First-principles data

hexagonal cadmium(II) telluride(10-10) surface in P63mc, film thickness 7.9 Å
functional: HSE06@PBE
ionization potential (IP): 5.62 eV
measured: CdTe (F-43m): ionisation energy 5.8 eV

VReSi4(100) surface in C2/m, film thickness 19.1 Å
functional: PBE
computed bandgap energy: 0.00 eV

C in Fmmm, neutral C vacancy, 24-atom cell, from the pure elements
functional: r2SCAN+rVV10
remark: doubtful: it includes the strain energy of another functional's geometry
energy of formation: 7.96 eV
measured: C (graphite, P63/mmc): vacancy formation energy 7 eV

LaPt2GeSi in P4/nmm
functional: PBE
DOS near EF (about ±0.4 eV): 0.516 states/eV per atom

HfTeH2 in P4/mmm
functional: PBEsol
volume: 20.3 Å³ per atom

RuRhAl2(110) surface in P4/mmm, film thickness 6.3 Å
functional: PBE
work function: 4.81 eV

In4PSb3 in Pmm2, neutral Sb vacancy (site 2 of 2), 32-atom cell
functional: LAK
remark: doubtful: the moment doesn't fit the electron count, so bands are partly filled on this k-mesh
total spin magnetic moment of the cell: 0.750 Bohr magnetons
maximum local spin moment: 0.098 Bohr magnetons

TiO2-II in Pbcn, (100) surface, 9.2 Å film
functional: PBE
CBM depth below vacuum: 5.39 eV
measured: TiO2 (phase not stated): electron affinity 4.2 eV (approximate, solar cell photoanode)

TaWS2Se2 in Pm, freestanding sheet, 1-layer-thick film
functional: r2SCAN+rVV10
DOS near EF (about ±0.2 eV): 0.451 states/eV per atom

NbW2Mo3(010) surface in Amm2, film thickness 6.8 Å
functional: PBE
γ_surf: 2.99 J/m^2

WMoS3Se in Cm, freestanding sheet, layer count 2
functional: r2SCAN
remark: doubtful
CBM depth below vacuum: 4.61 eV

TaNbP2 in Imm2, Ge(P) center (site 3 of 6), with 16.7% germanium
functional: optB88-vdW
computed occupied-unoccupied gap: 0.000 eV

D022-TiGa3(100) surface in I4/mmm, film thickness 7.6 Å
functional: PBEsol
work function: 4.46 eV

NbMo in Cmmm
functional: r2SCAN
volume: 16.7 Å³ per atom

Ti4Co4SbAs3 in P-43m, Sc substituting for Ti (site 1 of 2), 1 in 8
functional: r2SCAN+SOC
remark: doubtful: it includes the strain energy of another functional's geometry
substitution energy: 0.49 eV

In2AlP2As in Imm2, V(As) (q = 0) center, 30-atom supercell
functional: PBE
remark: doubtful
total spin magnetic moment of the cell: 0.333 Bohr magnetons
maximum local spin moment: 0.033 Bohr magnetons

SnPtS4 in P2/m
functional: PBE+D3(BJ)
a-axis lattice constant: 5.299 Å
lattice constant b: 3.632 Å
lattice constant c: 6.257 Å
theoretical density: 6.096 g/cm^3
mean NN distance: 2.430 Å
lattice angle β of the conventional cell: 90.78 °

CuAu-ordered Ga2SbAs in P-4m2
functional: PBEsol
theoretical density: 5.419 g/cm^3
mean NN distance: 2.531 Å
mean nearest-neighbour (NN) distance of antimony for a coordination number of 4: 2.614 Å
mean nearest-neighbour (NN) distance of arsenic for a coordination number of 4: 2.503 Å

BiSb3Te6 in P1, I substituting for Te (site 3 of 6), 1 in 18
functional: r2SCAN+D3(BJ)
a-axis lattice constant: 4.325 Å
lattice constant b: 7.552 Å
lattice constant c: 10.64 Å
⟨d⟩ from the doped site to its 6 NNs: 3.337 Å
relative change in mean atomic volume: 0.874 %

GeSiO4 in Pmmm, neutral Ge vacancy (site 1 of 2), 36-atom cell, from the pure elements
functional: PBEsol
energy of formation: 10.96 eV

GaSe (gallium monoselenide), Si(Ga) center in a sheet, on 1 of 18 sublattice sites
functional: PBE
a-axis lattice constant: 3.844 Å
distance between the outermost atomic planes: 4.871 Å
⟨d⟩ from the doped site to its 4 NNs: 2.402 Å
relative change in area per atom: 1.024 %

Hg2P3Cl(001) surface in C2/c, film thickness 11.2 Å
functional: PBE0@PBE
CBM depth below vacuum: 4.61 eV

Pd3P2S8 (palladium thiophosphate) in P-3m1, freestanding sheet, layer count 2
functional: HSE06@PBE
ionization potential (IP): 7.22 eV

AlB2-type TaB2 in P6/mmm, neutral N interstitial, under +0.75% of biaxial strain in the (0001) plane, 24-atom cell, B-rich
functional: r2SCAN
remark: doubtful: it includes the strain energy of another functional's geometry
energy of formation: 4.03 eV